Task: estimate the r²SCAN+rVV10//rev-vdW-DF2 result for SiH₃ adsorbate on RhSi(011) in the MnP structure type (axis setting b < a < c), Si-terminated and precovered with 20.2 Rh atoms per nm² (in-plane cell area 1.58 nm²) (remark: the same calculation in rev-vdW-DF2 missed its lab check on clean surfaces).
Answer: formation energy relative to SiH₄(g) and H₂(g) -2.96 eV

Task: estimate the r²SCAN+rVV10//rev-vdW-DF2 result for CH₃O adsorbed on Rh(111) precovered with 2.5 Me-amd per nm² (1.57 nm² cell, Me-amd: N,N'-dimethylacetamidinate) (remark: the same calculation in rev-vdW-DF2 missed its lab check on clean surfaces; the slab's lower magnetic state isn't used).
Answer: ΔE_f (vs. CH₄(g), H₂O(g), H₂(g)) 0.88 eV

Task: estimate the RPBE//rev-vdW-DF2 result for Al(N(CH3)2)3I adsorbed on Al/Cu-terminated θ-CuAl2(101) (remark: the same calculation in rev-vdW-DF2 missed its lab check).
Answer: formation energy relative to Al(s), CH₄(g), NH₃(g), HI(g) and H₂(g) 5.06 eV

Q: What does optB88-vdW//rev-vdW-DF2 give for SiH₂CH₃ on Si-terminated tetragonal WSi₂(112) with 8.0 preadsorbed Cl atoms per nm² (in-plane cell area 1.24 nm²) (remark: the same calculation in rev-vdW-DF2 missed its lab check on clean surfaces; the surface itself rearranges; the layer rearranges into a higher form than its reference, and a lower one may exist; the layer has a lower arrangement that the search missed; may include a further rebuilding of the surface)?
A: The ΔE_f (vs. CH₄(g), SiH₄(g), H₂(g)) is -0.04 eV.